Calculated properties

| crystal | case | functional | static dielectric constant | observed |
|---|---|---|---|---|
| gamma-Mg2SiO4 | uniaxially strained by -1.6% along [110] | DFT-PBEsol | 7.7 | unstrained Mg2SiO4 (forsterite, orthorhombic, Pnma): static permittivity 6.2 |
| scheelite-type ThGeO4 | +1.5% (001) biaxial strain | DFT-PBEsol | 20.4 | - |